Computed values

diamond (C), substitutional platinum, charge -1, spin 3/2, about Td symmetry, nucleus: C with 4 C at 1.52 to 1.54 Å, 5.06 Å from the atom with the most spin, mean of 12 alike
functional: HSE06 hybrid DFT
smallest-magnitude principal value of the ¹³C hyperfine tensor: 1.24 MHz
intermediate-magnitude principal value of the ¹³C hyperfine tensor: 1.33 MHz
¹³C hyperfine principal value A_zz (largest in magnitude): 2.34 MHz
core-polarization contribution to the ¹³C isotropic hyperfine coupling constant: -0.24 MHz

4H-SiC, antisite silicon on the carbon sublattice adjacent to a vanadium-on-silicon substitution, 4H polytype, charge -1, spin 1, on the quasi-cubic site of C and the quasi-cubic site of Si, about C3v symmetry, nucleus: C with 3 Si at 1.83 to 1.84 Å and 1 V at 2.00 Å, 2.0 Å from the atom with the most spin, mean of 3 alike
functional: HSE06 hybrid DFT
smallest-magnitude principal value of the ¹³C hyperfine tensor: -7.35 MHz
intermediate-magnitude principal value of the ¹³C hyperfine tensor: -10.9 MHz
¹³C hyperfine principal value A_zz (largest in magnitude): -12.6 MHz
core-polarization contribution to the ¹³C isotropic hyperfine coupling constant: 0.84 MHz